DFT results

Crystal  Space group  Case  Functional  Result
monoclinic MoO(HSO<sub>4</sub>)(SO<sub>4</sub>)  No. 14  (1 0 0) face, top layer O, then O and S  r2SCAN+U+rVV10  out-of-plane displacement of outer oxygen atoms (positive away from the slab centre) 0.01 Å
monoclinic Y<sub>2</sub>OS<sub>2</sub>  No. 14  (0 0 1) face, top layer S, then S and O  DFT (r2SCAN)  out-of-plane displacement of outer sulfur atoms (positive away from the slab centre) -0.02 Å
rhombohedral NiCu  No. 166  (10-11) face, top layer Cu, then Ni  DFT (r2SCAN)  out-of-plane displacement of outer copper atoms (positive away from the slab centre) -0.06 Å
orthorhombic barium fluoride  No. 62  (1 0 0) face, top layer F, then F and 2 Ba  DFT (r2SCAN)  out-of-plane displacement of outer fluorine atoms (positive away from the slab centre) -0.43 Å